{"formula": "HfTe2", "case": "sheet", "xc": "PBE+D3(BJ)", "formation energy [eV/atom]": -0.68}
{"formula": "Ge2NiPtZr2", "sg": "P-4m2", "case": "3 + 3 superlattice", "xc": "PET-OMat-S (machine-learned potential)", "formation energy [eV/atom]": -0.87}
{"formula": "C2N4Nb3Ta3", "sg": "Pmm2", "case": "1 + 1 superlattice", "xc": "PBE", "remark": "doubtful: it includes the strain energy of another functional's geometry", "formation energy [eV/atom]": -0.87}
{"formula": "hafnium orthosilicate (HfSiO4)", "sg": "P2_1/c", "xc": "SevenNet-l3i5+D3(BJ) (machine-learned potential)", "formation energy [eV/atom]": -3.04, "experiment": "HfSiO4 (hafnon (zircon structure), I41/amd): formation enthalpy = -2050.6 kJ/mol (298 K, drop solution calorimetry)"}
{"formula": "chalcopyrite silver gallium diselenide", "xc": "SevenNet-0 (machine-learned potential)", "formation energy [eV/atom]": -0.46, "experiment": "formation enthalpy = -239.4 kJ/mol (298 K, EMF)"}
{"formula": "HfTiTa2Nb2C6", "sg": "P3m1", "case": "2 + 2 superlattice", "xc": "PBE", "remark": "doubtful: it includes the strain energy of another functional's geometry", "formation energy [eV/atom]": -0.78}
{"formula": "C4HfNbTa2V2", "sg": "Pm", "case": "1 + 1 superlattice", "xc": "PBE", "formation energy [eV/atom]": -0.57}
{"formula": "chalcopyrite copper gallium selenide", "sg": "I-42d", "xc": "PBE", "formation energy [eV/atom]": -0.48, "experiment": "formation enthalpy = -316.6 kJ/mol"}
{"formula": "beta-Mg3As2", "sg": "P-3m1", "xc": "WC", "formation energy [eV/atom]": -0.62, "experiment": "Mg3As2 (phase not stated): formation enthalpy = -88.8 kcal/mol (298 K)"}
{"formula": "Sc2AlGaN4", "sg": "P2/m", "case": "2 + 2 superlattice", "xc": "PBE", "remark": "doubtful: it includes the strain energy of another functional's geometry", "formation energy [eV/atom]": -1.38}
{"formula": "millerite (nickel monosulfide)", "xc": "LAK", "remark": "doubtful: it includes the strain energy of another functional's geometry", "formation energy [eV/atom]": -0.42, "experiment": "formation enthalpy = -82 kJ/mol, or -0.425 eV/atom (millerite, 298.15 K)"}
{"formula": "KLi2NaTe2", "sg": "Pccm", "case": "2 + 2 superlattice", "xc": "MACE-MPA-0+D3(BJ) (machine-learned potential)", "formation energy [eV/atom]": -1.07}
{"formula": "Br3I3MgSn2", "sg": "P-31m", "case": "2 + 2 superlattice", "xc": "PBEsol+D3(BJ)", "remark": "doubtful: it includes the strain energy of another functional's geometry", "formation energy [eV/atom]": -1.16}
{"formula": "SrSeS", "sg": "Cmme", "case": "2 + 2 superlattice", "xc": "optB88-vdW", "remark": "doubtful: it includes the strain energy of another functional's geometry", "formation energy [eV/atom]": -1.43}
{"formula": "Au2PdPt", "sg": "P-6m2", "case": "4 + 4 superlattice", "xc": "LDA", "formation energy [eV/atom]": 0.01}
{"formula": "KLiO6Ta2", "sg": "R3", "xc": "r2SCAN+D3(BJ)-ATM", "formation energy [eV/atom]": -2.90}